DFT results

| Crystal | Space group | Functional | Bulk modulus K [GPa] |
|---|---|---|---|
| La2AlGaO6 | R-3 | MACE-MPA-0 (machine-learned potential) | 180 |